Simulation summary

## Fe1 Ge2 Sc2 Zn4 in I4/mmm, spin-restricted
HSE06 hybrid DFT results
density of electronic states g(E) within roughly 0.4 eV on either side of the Fermi level: 0.239 states/eV per atom